Computed values

Compound & Symmetry & Method & ħω_p (intraband, unscreened) [eV] & Lowest unscreened intraband plasma energy over electric-field directions [eV] & Energy of the lowest plasmon mode [eV] & αs (opaque sample) [%] & T_lum (film thickness 10 nm) [%] & Width of the hyperbolic region [eV] \\
\hline
RhPt3Ge4 & Pm & DFT (r2SCAN) & 3.94 & 3.52 & 19.13 & 49 & 21 & 0.00 \\